Calculated properties

ZrHfCN (P2/m), ordered P2/m structure with 67% unlike-atom pairs | PBEsol | near-Fermi-level density of states (DOS, window half-width ≈ 0.4 eV) 0.239 states/eV per atom | energy difference ΔE with respect to the P2/m arrangement having 25% dissimilar-atom pairs 3.430 meV per atom
WNbS4 (P-6m2) | GFN1-xTB (tight binding) (remark: without LO-TO splitting) | highest-frequency Γ mode without LO–TO splitting 434 cm⁻¹
AlGaInP3 (Imm2), at the lattice parameters of InGaAlAs3 | PBE | calculated electronic band gap 0.86 eV
Rh2CuSe4 (Fd-3m), (110) in-plane biaxial strain of +0.5% | PBE (remark: doubtful: the average over energy may be far from the value at the Fermi level itself, and can even change the other way) | near-Fermi-level density of states (DOS, window half-width ≈ 0.4 eV) 0.445 states/eV per atom